HSE12s predicts that a slab model of the (001) surface of Y3Ag8 (~11 Å thick ({210} of the parent cubic lattice), outermost Ag replaced by Cu) has a calculated band-gap energy of 0.00 eV.
SG4 gives Y2Ni3InGe4 (space group P-4m2) a calculated band-gap energy of 0.00 eV.
DFT (LDA) gives PbSn2S3 (space group P-3m1, #164) a calculated band-gap energy of 0.00 eV.
SOGGA predicts that Co2CuAl3(110) (space group P4/mmm, #123) (slab thickness = 10.0 Å) has a calculated band-gap energy of 0.00 eV.
DFT (PBEsol) predicts that La2PdPtGe2N2 (space group P-4m2) has a calculated band-gap energy of 0.00 eV.
r2SCAN+SOC gives Hf2Ta2C3(001) (space group C2/m, #12) (slab thickness = 10.6 Å) a calculated band-gap energy of 0.00 eV.
hybrid DFT (HSE06) gives a slab model of the (11-20) surface of LaYO2 (approximately 13 Å thick, indexed in the ordered unit cell, with Sc on the outermost La sites) a calculated band-gap energy of 0.00 eV.
hybrid DFT (HSE06) gives Ru6TaMo5Ni4 (space group Fmm2, #42) a calculated band-gap energy of 0.00 eV.
DFT (PBEsol) gives HfIr2In (space group I4/mmm, #139) a calculated band-gap energy of 0.00 eV.
HISS predicts that L12 Pt3In (space group Pm-3m, #221) has a calculated band-gap energy of 0.00 eV. In experiments on it, the band gap is 0 eV (Cu3Au type, a metal, no gap).
vdW-DF3-opt1 predicts that RhNiP (space group P-62m, #189) has a calculated band-gap energy of 0.00 eV.
hybrid DFT (HSE06) gives Ni2AuZn(100) (space group Pmmn, #59) (slab thickness = 6.4 Å) a calculated band-gap energy of 0.00 eV.
DFT (r2SCAN) gives La3Rh2Ga3 (space group P-62m, #189) a calculated band-gap energy of 0.00 eV.
PBEsol+SOC gives TiVO4(010) (space group Imm2, #44) (slab thickness = 5.6 Å) a calculated band-gap energy of 0.00 eV.
hybrid DFT (HSE06) gives the (100) surface of Cs2AsF5 (space group I4mm) (13.2 Å film) a calculated band-gap energy of 5.86 eV.
DFT (PBEsol) gives Ga3Al2SbN3As3(10-10) (space group P31m, #157) (slab thickness = 10.3 Å) (remark: doubtful: the cells may differ in a second way, such as a distortion that only some of them made, so their differences needn't come from the stated change) a calculated band-gap energy of 0.23 eV.